LAK on r²SCAN geometries predicts that an O atom (bonded to 2 In and 2 Zn at 1.98 to 2.20 Å) in low-density a-InGaZnO4 (ρ = 5.53 g/cm³) (defect-free, melt-quenched sample 7) (remark: such values missed their lab check; a learned potential made the glass) has a ¹⁷O quadrupole coupling C_Q (eQV_zz/h) of 1.17 MHz.